DFT results

Crystal; Space group; Case; Theory; Remark; Result
YAG garnet; -; B_Y defect; DD-RSH-CAM; -; emission width at 300 K (electron capture at charge +1) 0.84 eV
a Si dangling bond (backed by two Ge and one O) near the interface of HfO2/SiO2 on Si0.75Ge0.25(001) strained to Si; -; 0.4 Å into the Si0.75Ge0.25 from interface 4, the lower (001) face of Si0.75Ge0.25 against SiO2, total charge 0, reaction: Si-F + H2O → Si-OH + HF; HSE06; "one path at one site in one model; the molecule starts bonded to another atom; not checked against measurements"; "forward barrier 2.49 eV; reaction energy (final less initial state) 2.06 eV"
β-Si3N4 (0001) with surface densities of 6.0 nm⁻² for NH2 and 6.0 nm⁻² for NH; -; "W atom (in F5W; bonded to 5 F, and to N of the surface) of the adsorbed product of the step N-H* + WF6 → N-WF5* + HF, coverage 0.67 per nm²"; r²SCAN on r²SCAN+rVV10 geometries; the product may have lower forms; Bader charge of W (ground state) 3.19 e
the gas-phase reaction SiH3(GeH3) → SiH2 + GeH4; -; -; CCSD(T)//PBE0-D3(BJ); -; reaction enthalpy at 298 K 237.4 kJ/mol
SiClF adsorption on Si-terminated MnP-type RhSi(011), axes ordered b < a < c; -; -; rev-vdW-DF2; this method missed its lab check; formation energy (against HF(g), SiH4(g), HCl(g) and H2(g)) -3.23 eV
GaN:Zn (rock salt, 6.25 cation% Zn, 2.08% of N sites vacant for charge compensation); -; stress-free, one quasi-random Ga45Zn3N47 cell; LDA; the same calculation in HSE06 missed its lab check; theoretical band gap (counting any defect levels) 0.4 eV
molecular O2 interstitial defect in amorphous InGaO (In/Ga = 1/2); -; at a site beside a void where it rests at charge 0 as a triplet O2 molecule, with O bonded to no metal, and O bonded to no metal, Fermi level at the conduction band minimum, against O2 gas; DD-PBE0; "a learned potential made the glass; not checked against measurements, and a related check on crystals missed; without dispersion; one site in one model; includes a lasting rearrangement of the glass"; formation energy (charge -2) -1.48 eV
low-density amorphous InGaZnO4 (5.24 g/cm³); -; O atom (bonded to 1 In, 1 Ga and 1 Zn at 1.83 to 2.16 Å), defect-free, quenched sample 6; r²SCAN with semicore states; "such values missed their lab check; a learned potential made the glass"; quadrupole coupling C_Q of ¹⁷O 5.04 MHz
a single W adatom on W(110) with Ge in a quarter of its top layer; -; -; transition-state theory on RPBE with r²SCAN+rVV10's prefactor; "not checked against measurements; the added element's arrangement is assumed"; "rate per path of hopping in the easiest direction (25 °C) 4.6e-05 s⁻¹; rate per path of hopping in the easiest direction (100 °C) 0.10 s⁻¹; rate per path of hopping in the easiest direction (250 °C) 690 s⁻¹; rate per path of hopping in the easiest direction (400 °C) 92000 s⁻¹"
wurtzite GaN containing 25 at.% boron relative to total cations; -; stress-free, one quasi-random Ga36B12N48 cell, uniform polarization reversal through the layered hexagonal structure; HSE06 on r²SCAN+rVV10 geometries; -; theoretical band gap (at the transition state) 3.4 eV
reaction Sc(Cp)* + H* → Sc* + CpH* on Al/Sc-terminated Al3Sc(111); -; -; rev-vdW-DF2; this method puts whole depositions too far uphill; reaction energy (each species adsorbed separately) 2.06 eV
gas-phase DEA reaction PO2(OH) + e⁻ → PO(OH)⁻ + O; -; -; r²SCAN-D4//ωB97X-D3(BJ); not checked against measurements; thermochemical threshold energy at 0 K 4.65 eV
reaction MoH2(EtCp)* → MoH2* + (EtCp)* on Mo(110); -; -; rev-vdW-DF2; this method puts whole depositions too far uphill; reaction energy (each species adsorbed separately) 0.08 eV
Cl-terminated Si(100)-(2×1), one Cl per surface dimer atom; -; "reaction BuSH → SBu* + H* (by S-H scission, opening one of the surface's Si-Si bonds; BuSH = butanethiol), 1.18 nm² cell"; optB88-vdW//r²SCAN+rVV10; r2SCAN+rVV10 missed its lab check on barriers; "activation barrier (from the adsorbed state) 1.49 eV; transition-state energy (relative to the separated reactants) 1.02 eV"
amorphous HfO2 with 6.7 OH/nm²; -; reaction OH* + BuPO3H2 → O2P(OH)Bu* + H2O (BuPO3H2 = butylphosphonic acid), 1.19 nm² cell; ωB97M-V//r²SCAN+rVV10; "r2SCAN+rVV10 missed its lab check on barriers; a higher saddle may lie on the way; a lower path may exist; one patch of a glass that a learned potential made"; "activation barrier (from the adsorbed state) 0.07 eV; transition-state energy (relative to the separated reactants) -2.08 eV; largest barrier from a minimum on the path itself 0.17 eV"
the reaction TiCpCl3* → TiCpCl2* + Cl* on Si-terminated C49-TiSi2(021) (axes a < c < b); -; -; r²SCAN+rVV10//rev-vdW-DF2; "the same calculation in rev-vdW-DF2 missed its lab check; DFT didn't follow the whole path"; "activation barrier from the adsorbed reactant 0.20 eV; energy of the transition state relative to the gas-phase reactant -0.54 eV"
aqueous-phase scission of the Si-O linkage by OH⁻ in the Si(CH3)(OH)2-OSi(OH)3 cluster representing an organosilicate low-κ dielectric; -; 3 further explicit waters, etchant at 1 mol/L, associative path; PBE0-D3(BJ)/SMD//B3LYP-D4; "this method missed its lab check; the change with temperature is unreliable"; log10 of the Eyring rate per bond in s⁻¹ (80 °C, 1 mol/L of etchant) 3.3
the second transition state in the aqueous cleavage of the Si-O bond of Si(OH)3-OSiH3 (a cluster model of SiO2) by water; -; "no further explicit waters, etchant at 1 mol/L, associative path; at this point: Si-O breaks and H transfer"; ωB97M-V/SMD//B3LYP-D4; -; "Si-O Wiberg bond order (bond to the leaving group) 0.36; intrinsic atomic orbital charge on the central Si 1.91 e; intrinsic atomic orbital charge on the leaving O -0.97 e"
entrance-channel complex of the gas-phase WOCl4 + CH3 → WOCl3 + CH3Cl abstraction; -; doublet; PBE0-D3(BJ)//ωB97X-D3(BJ); "not checked against measurements; strong spin-orbit coupling is left out"; enthalpy at 298 K relative to the separated reactants -22.0 kJ/mol
dissociation of adsorbed SiBrI into SiBr* and I* on Si-terminated NbSi2(10-12); -; -; optB88-vdW//rev-vdW-DF2; not checked against measurements; reaction energy (each species adsorbed separately) -0.94 eV
(101) face of α-cristobalite (SiO2) bearing 4.9 NH2 groups per square nanometer; -; "reaction BuSH → SBu* + H* (by S-H scission, opening one of the surface's Si-O bonds; BuSH = butanethiol), 1.63 nm² cell"; rev-vdW-DF2//r²SCAN+rVV10; "not checked against measurements; the slab has a lower form; the surface is metastable, as it has a lower form"; reaction energy (from the separated reactants to the adsorbed products) 1.26 eV
gaseous BMe2(SiCl3)⁻; -; doublet, anion of: dimethyl(trichlorosilyl)borane; ωB97X-D3(BJ); -; "B-C distance (center to ligand) 1.604 Å; B-Si distance 1.911 Å; C-B-C angle 119 degrees; C-B-Si angle 120 degrees"
MoO(OH)Cl2(a) + H(a) → MoOCl2(a) + H2O(a) reaction on the Si-terminated (10-11) slab of hexagonal MoSi2; -; -; RPBE//rev-vdW-DF2; -; activation barrier from the separately adsorbed reactants 1.61 eV
LuSi (lutetium monosilicide); Cmcm; V_Lu–V_Si complex; RPBE; not checked against measurements; binding energy (positive if they attract) (Si vacancy and Lu vacancy) 0.66 eV
conversion of surface-bound cyclo[CH(O)CH2CHCHCHCHCH2CH] to cyclo[C(O)CH2CHCHCHCHCH2CH] by O adatoms, with OH* as co-product, on Cu(111); -; -; optB88-vdW//rev-vdW-DF2; the same calculation in rev-vdW-DF2 missed its lab check; activation barrier from the separately adsorbed reactants 1.17 eV
hexagonal La2O3; P-3m1; vacancy of O, charge +1, spin 1/2, on the O site with 6 La at a mean 2.73 Å, about D3d symmetry, nucleus: O with 4 La at 2.30 to 2.45 Å, 2.3 Å from the atom with the most spin, mean of 6 alike; r²SCAN on HSE06 geometries; in a test radical the isotropic part was over 25% off the all-electron value; "isotropic ¹⁷O hyperfine coupling a -4.61 MHz; axial ¹⁷O hyperfine coupling b (A∥ = a + 2b) -0.68 MHz"
amorphous Al2O3 with an OH coverage of 7.2 nm⁻²; -; etch step *Al + *OH + HCl(g) + H2O(g) → *Al-Cl + H2O(g) + H2O(g) (HCl turning OH into H2O, with H2O as the proton's relay), 1.11 nm² cell; rev-vdW-DF2//r²SCAN+rVV10; "not checked against measurements; a barrierless path may exist; a higher saddle may lie on the way; one patch of a glass that a learned potential made; other bonds change too; the saddle covers only a later part of the step; the saddle may be that of another motion; the surface is metastable, as it has a lower form"; "activation barrier (from an intermediate) 0.17 eV; transition-state energy (relative to the separated reactants) -1.31 eV; overall barrier (largest rise from any state to a later one, desorption included) 1.08 eV"
fragmentation of gaseous SiH3SiH into SiH and SiH3⁻ upon electron capture; -; -; r²SCAN-D4//ωB97X-D3(BJ); not checked against measurements; thermochemical threshold energy at 0 K 1.21 eV
adsorbed layer of Zn atoms on Ni(111); -; 0.85 nm² cell; harmonic free energies on optB88-vdW//rev-vdW-DF2; "not checked against measurements; rough, and ignores reactions"; "equilibrium coverage (300 °C, under 10 Pa of Zn) 14.2 per nm²; equilibrium coverage (400 °C, under 10 Pa of Zn) 14.2 per nm²"
Rh4Pb5; Fmmm; r2SCAN structure, axes a < b < c; r2SCAN; -; "ballistic conductance per area (across the (001) plane) 0.346 ×10¹⁵ S/m²; ballistic conductance per area (across the (100) plane) 0.237 ×10¹⁵ S/m²; ballistic conductance per area (across the (010) plane) 0.221 ×10¹⁵ S/m²; ballistic conductance per area (across the (110) plane) 0.241 ×10¹⁵ S/m²; ballistic conductance per area (across the (101) plane) 0.243 ×10¹⁵ S/m²; ballistic conductance per area (across the (011) plane) 0.251 ×10¹⁵ S/m²"
zinc blende silicon carbide; -; As_i defect; r²SCAN with HSE06 band edges; "a lower state may be missing; an unsure finite-size correction; the guest may have taken a host atom's site"; "transition level above valence band (+5/+2) 0.75 eV; transition level below conduction band (+5/+2) 1.47 eV"
isolated neutral Nb–Pd atom pair; -; lowest electronic state found; scalar-relativistic r²SCAN; -; highest occupied orbital energy (2.2 Å apart) -3.96 eV